{"compound": "monoclinic NiSnSe4", "space_group": "C2/m", "method": "r2SCAN+rVV10", "localised surface plasmon Q factor (−ε1/ε2) for 633 nm light": 0.13, "solar-weighted absorptance of an optically thick sample [%]": 52, "daylight transmittance of a 10 nm film [%]": 40, "hyperbolic bandwidth [eV]": 0.00, "mean imaginary dielectric constant ε₂ due to interband transitions at wavelengths of 800 to 2500 nm": 21}
{"compound": "CaLaAl", "space_group": "R-3m", "method": "r2SCAN", "localised surface plasmon Q factor (−ε1/ε2) for 633 nm light": 0.13, "solar-weighted absorptance of an optically thick sample [%]": 42, "daylight transmittance of a 10 nm film [%]": 20, "hyperbolic bandwidth [eV]": 0.00, "mean imaginary dielectric constant ε₂ due to interband transitions at wavelengths of 800 to 2500 nm": 30}
{"compound": "Bi2Sb2Te3", "space_group": "R-3m", "method": "r2SCAN+rVV10", "localised surface plasmon Q factor (−ε1/ε2) for 633 nm light": 0.39, "solar-weighted absorptance of an optically thick sample [%]": 31, "daylight transmittance of a 10 nm film [%]": 10, "hyperbolic bandwidth [eV]": 0.00, "mean imaginary dielectric constant ε₂ due to interband transitions at wavelengths of 800 to 2500 nm": 50}
{"compound": "orthorhombic SnSb2Te4", "space_group": "Cmcm", "method": "r2SCAN+rVV10", "localised surface plasmon Q factor (−ε1/ε2) for 633 nm light": 0.08, "solar-weighted absorptance of an optically thick sample [%]": 35, "daylight transmittance of a 10 nm film [%]": 12, "hyperbolic bandwidth [eV]": 0.00, "mean imaginary dielectric constant ε₂ due to interband transitions at wavelengths of 800 to 2500 nm": 39}
{"compound": "cubic BaSrSn4", "space_group": "F-43m", "method": "r2SCAN", "localised surface plasmon Q factor (−ε1/ε2) for 633 nm light": 1.1, "solar-weighted absorptance of an optically thick sample [%]": 26, "daylight transmittance of a 10 nm film [%]": 35, "mean imaginary dielectric constant ε₂ due to interband transitions at wavelengths of 800 to 2500 nm": 103}
{"compound": "tetragonal ScMgIr", "space_group": "I4mm", "method": "r2SCAN", "localised surface plasmon Q factor (−ε1/ε2) for 633 nm light": 0.04, "solar-weighted absorptance of an optically thick sample [%]": 44, "daylight transmittance of a 10 nm film [%]": 34, "hyperbolic bandwidth [eV]": 0.00, "mean imaginary dielectric constant ε₂ due to interband transitions at wavelengths of 800 to 2500 nm": 49}
{"compound": "rhombohedral Ca5In2", "space_group": "R-3m", "method": "r2SCAN", "localised surface plasmon Q factor (−ε1/ε2) for 633 nm light": 0.27, "solar-weighted absorptance of an optically thick sample [%]": 48, "daylight transmittance of a 10 nm film [%]": 34, "hyperbolic bandwidth [eV]": 0.00, "mean imaginary dielectric constant ε₂ due to interband transitions at wavelengths of 800 to 2500 nm": 26}
{"compound": "rhombohedral Bi3Sb", "space_group": "R3m", "method": "r2SCAN+rVV10", "localised surface plasmon Q factor (−ε1/ε2) for 633 nm light": 0.37, "solar-weighted absorptance of an optically thick sample [%]": 26, "daylight transmittance of a 10 nm film [%]": 9, "hyperbolic bandwidth [eV]": 0.00, "mean imaginary dielectric constant ε₂ due to interband transitions at wavelengths of 800 to 2500 nm": 73}
{"compound": "cubic RbTe2O6", "space_group": "Fd-3m", "method": "r2SCAN", "localised surface plasmon Q factor (−ε1/ε2) for 633 nm light": 0.62, "solar-weighted absorptance of an optically thick sample [%]": 64, "daylight transmittance of a 10 nm film [%]": 96, "mean imaginary dielectric constant ε₂ due to interband transitions at wavelengths of 800 to 2500 nm": 11}
{"compound": "cubic Ba3Ir4Zn4", "space_group": "I-43m", "method": "r2SCAN", "localised surface plasmon Q factor (−ε1/ε2) for 633 nm light": 0.42, "solar-weighted absorptance of an optically thick sample [%]": 42, "daylight transmittance of a 10 nm film [%]": 30, "mean imaginary dielectric constant ε₂ due to interband transitions at wavelengths of 800 to 2500 nm": 37}
{"compound": "rhombohedral La3ZnN", "space_group": "R-3c", "method": "r2SCAN+rVV10", "localised surface plasmon Q factor (−ε1/ε2) for 633 nm light": 0.12, "solar-weighted absorptance of an optically thick sample [%]": 44, "daylight transmittance of a 10 nm film [%]": 27, "hyperbolic bandwidth [eV]": 0.00, "mean imaginary dielectric constant ε₂ due to interband transitions at wavelengths of 800 to 2500 nm": 34}
{"compound": "hexagonal lanthanum monosulphide", "space_group": "P63/mmc", "method": "r2SCAN+rVV10", "localised surface plasmon Q factor (−ε1/ε2) for 633 nm light": 0.39, "solar-weighted absorptance of an optically thick sample [%]": 57, "daylight transmittance of a 10 nm film [%]": 64, "hyperbolic bandwidth [eV]": 0.00, "mean imaginary dielectric constant ε₂ due to interband transitions at wavelengths of 800 to 2500 nm": 22}
{"compound": "tetragonal Y2PtN2", "space_group": "I4/mmm", "method": "r2SCAN", "localised surface plasmon Q factor (−ε1/ε2) for 633 nm light": 0.29, "solar-weighted absorptance of an optically thick sample [%]": 54, "daylight transmittance of a 10 nm film [%]": 55, "hyperbolic bandwidth [eV]": 0.00, "mean imaginary dielectric constant ε₂ due to interband transitions at wavelengths of 800 to 2500 nm": 21}
{"compound": "tetragonal Ca2ScAlO", "space_group": "P4/mmm", "method": "r2SCAN", "localised surface plasmon Q factor (−ε1/ε2) for 633 nm light": 0.10, "solar-weighted absorptance of an optically thick sample [%]": 51, "daylight transmittance of a 10 nm film [%]": 31, "hyperbolic bandwidth [eV]": 0.00, "mean imaginary dielectric constant ε₂ due to interband transitions at wavelengths of 800 to 2500 nm": 19}
{"compound": "MgIr2O6", "space_group": "P42/mnm", "method": "r2SCAN", "localised surface plasmon Q factor (−ε1/ε2) for 633 nm light": 0.09, "solar-weighted absorptance of an optically thick sample [%]": 61, "daylight transmittance of a 10 nm film [%]": 63, "hyperbolic bandwidth [eV]": 0.00, "mean imaginary dielectric constant ε₂ due to interband transitions at wavelengths of 800 to 2500 nm": 21}
{"compound": "trigonal Sn2Sb2Te5", "space_group": "P-3m1", "method": "r2SCAN+rVV10", "localised surface plasmon Q factor (−ε1/ε2) for 633 nm light": 0.20, "solar-weighted absorptance of an optically thick sample [%]": 34, "daylight transmittance of a 10 nm film [%]": 12, "hyperbolic bandwidth [eV]": 0.00, "mean imaginary dielectric constant ε₂ due to interband transitions at wavelengths of 800 to 2500 nm": 44}
{"compound": "orthorhombic ScAgAl2", "space_group": "Pnma", "method": "r2SCAN", "localised surface plasmon Q factor (−ε1/ε2) for 633 nm light": 0.00, "solar-weighted absorptance of an optically thick sample [%]": 40, "daylight transmittance of a 10 nm film [%]": 16, "hyperbolic bandwidth [eV]": 0.00, "mean imaginary dielectric constant ε₂ due to interband transitions at wavelengths of 800 to 2500 nm": 40}
{"compound": "tetragonal SrFeC", "space_group": "P4/nmm", "method": "r2SCAN+rVV10", "localised surface plasmon Q factor (−ε1/ε2) for 633 nm light": 0.08, "solar-weighted absorptance of an optically thick sample [%]": 55, "daylight transmittance of a 10 nm film [%]": 44, "hyperbolic bandwidth [eV]": 0.00, "mean imaginary dielectric constant ε₂ due to interband transitions at wavelengths of 800 to 2500 nm": 23}
{"compound": "rhombohedral Sb3AsTe3", "space_group": "R-3m", "method": "r2SCAN+rVV10", "localised surface plasmon Q factor (−ε1/ε2) for 633 nm light": 0.07, "solar-weighted absorptance of an optically thick sample [%]": 32, "daylight transmittance of a 10 nm film [%]": 8, "hyperbolic bandwidth [eV]": 0.00, "mean imaginary dielectric constant ε₂ due to interband transitions at wavelengths of 800 to 2500 nm": 44}
{"compound": "cubic Ca3Ni4Cu4", "space_group": "I-43m", "method": "r2SCAN", "localised surface plasmon Q factor (−ε1/ε2) for 633 nm light": 0.40, "solar-weighted absorptance of an optically thick sample [%]": 36, "daylight transmittance of a 10 nm film [%]": 30, "mean imaginary dielectric constant ε₂ due to interband transitions at wavelengths of 800 to 2500 nm": 54}
{"compound": "Na2Tl", "space_group": "C2221", "method": "r2SCAN", "localised surface plasmon Q factor (−ε1/ε2) for 633 nm light": 0.57, "solar-weighted absorptance of an optically thick sample [%]": 33, "daylight transmittance of a 10 nm film [%]": 27, "hyperbolic bandwidth [eV]": 0.00, "mean imaginary dielectric constant ε₂ due to interband transitions at wavelengths of 800 to 2500 nm": 47}
{"compound": "AgS2", "space_group": "P2/c", "method": "r2SCAN", "localised surface plasmon Q factor (−ε1/ε2) for 633 nm light": 0.51, "solar-weighted absorptance of an optically thick sample [%]": 60, "daylight transmittance of a 10 nm film [%]": 81, "hyperbolic bandwidth [eV]": 0.30, "mean imaginary dielectric constant ε₂ due to interband transitions at wavelengths of 800 to 2500 nm": 23}
{"compound": "NbCoCuAl", "space_group": "F-43m", "method": "r2SCAN", "localised surface plasmon Q factor (−ε1/ε2) for 633 nm light": 0.00, "solar-weighted absorptance of an optically thick sample [%]": 43, "daylight transmittance of a 10 nm film [%]": 23, "mean imaginary dielectric constant ε₂ due to interband transitions at wavelengths of 800 to 2500 nm": 42}
{"compound": "orthorhombic La4AuGaO", "space_group": "Cmcm", "method": "r2SCAN", "localised surface plasmon Q factor (−ε1/ε2) for 633 nm light": 0.12, "solar-weighted absorptance of an optically thick sample [%]": 45, "daylight transmittance of a 10 nm film [%]": 29, "hyperbolic bandwidth [eV]": 0.00, "mean imaginary dielectric constant ε₂ due to interband transitions at wavelengths of 800 to 2500 nm": 37}